Computed values

the aqueous-phase reaction between HCl and SiF2(SiH3)2 forming SiF2Cl(SiH3) and SiH4 (solutes in molecular (undissociated) form, 1 M in pure water, implicit solvation only) was studied in PBE0-D3(BJ)/SMD//B3LYP-D4 (remark: checked against only a few measurements), where its G(products) − G(reactants) at 25 °C equals -100.0 kJ/mol.

Within DLPNO-CCSD(T)/CBS//B3LYP-D4 plus ωB97M-V/SMD solvation, the aqueous-phase reaction between CH3C(O)OOH and GeH2(OH)(GeH3) forming CH3COOH and GeH2(OH)(OGeH3) (solutes in molecular (undissociated) form, 1 M in pure water, implicit solvation only) (remark: checked against only a few measurements) is found to have a G(products) − G(reactants) at 25 °C of -378.7 kJ/mol.

Within PBE0-D3(BJ)/SMD//B3LYP-D4, the aqueous reaction H10N6Si4 (SMILES N1[SiH]2N[SiH]3N[SiH]1N[SiH](N2)N3) + H3PO4 → H13N6O4PSi4 (SMILES N[SiH]1N[SiH]2N[SiH](N1)N[SiH](OP(=O)(O)O)N2) (solutes in molecular (undissociated) form, 1 M in pure water, implicit solvation only) (remark: checked against only a few measurements) is found to have a G(products) − G(reactants) at 25 °C of -140.5 kJ/mol.

Within LC-ωPBE-D3(BJ)/SMD//B3LYP-D4, the aqueous reaction H2O + SiH2(GeH3)2 → SiH(OH)(GeH3)2 + H2 (undissociated molecules at 1 mol/L in pure water, no explicit solvent) (remark: checked against only a few measurements) is found to have a G(products) − G(reactants) at 25 °C of -40.0 kJ/mol.

the aqueous-phase reaction between HF and SiF3(OSiH3) forming SiF4 and SiH3(OH) (solutes in molecular (undissociated) form, 1 M in pure water, implicit solvation only) was studied in r2SCAN-D4/SMD//B3LYP-D4 (remark: checked against only a few measurements; the continuum hydrates HF too weakly), where its G(products) − G(reactants) at 25 °C equals -14.7 kJ/mol.

Within LC-ωPBE-D3(BJ)/SMD//B3LYP-D4, the aqueous-phase reaction between H2O2 and In(OH)2(SbH2)(H2O) forming H2O and In(OH)2(OSbH2)(H2O) (solutes in molecular (undissociated) form, 1 M in pure water, implicit solvation only) (remark: checked against only a few measurements) is found to have a G(products) − G(reactants) at 25 °C of -292.6 kJ/mol.

the aqueous reaction H2O + [BF2(OH)(OSiH3)]⁻ → [BF2(OH)2]⁻ + SiH3(OH) (solutes in molecular (undissociated) form, 1 M in pure water, implicit solvation only) was studied in PBE0-D3(BJ)/SMD//B3LYP-D4 (remark: checked against only a few measurements), where its G(products) − G(reactants) at 25 °C equals 4.5 kJ/mol.

the aqueous reaction H2O2 + Hf(OH)3(OAl(OH)2(H2O)) → Hf(OH)3(OOH) + Al(OH)3(H2O) (undissociated molecules at 1 mol/L in pure water, no explicit solvent) was studied in DLPNO-CCSD(T)/CBS//B3LYP-D4 plus ωB97M-V/SMD solvation (remark: checked against only a few measurements), where its G(products) − G(reactants) at 25 °C equals 9.6 kJ/mol.